[r²SCAN] non-crystalline InGaZnO₄, In atom (bonded to 5 O; 3.76 Å from the defect) at an O vacancy (charge +2; the missing O was bonded to 1 In, 1 Ga and 1 Zn; nearest metals In at 1.7 Å, Zn at 2.1 Å, Zn at 3.0 Å, Ga at 3.1 Å and Ga at 3.4 Å) (remark: such values missed their lab check, which had only other elements; a learned potential made the glass; includes a lasting rearrangement of the glass): indium-115 quadrupolar coupling C_Q = 200 MHz, η (EFG) = 0.50